Calculated properties

orthorhombic TiSi [Pnma], Fe solute, chemical potentials bounded by the elemental phases or spontaneous vacancy formation, competing compounds not considered | RPBE on r²SCAN geometries (remark: the same calculation in r2SCAN missed its lab check) | Ti-rich equilibrium activation enthalpy of diffusion via V_Ti, with its most stable site as the zero of energy: 7.88 eV | Q (V_Ti mechanism, equilibrium, Si-rich, from the most stable site): 4.30 eV
TiB2 [P6/mmm], dissolved Ga, rich limits set by the pure elements or spontaneous vacancies, ignoring other compounds | optB86b-vdW on r²SCAN geometries (remark: the same calculation in r2SCAN missed its lab check; may not be converged with the cell's size; this route is in doubt) | Ti-rich equilibrium activation enthalpy of diffusion via V_Ti, with its most stable site as the zero of energy: 13.20 eV | Q (V_Ti mechanism, equilibrium, B-rich, from the most stable site): 6.90 eV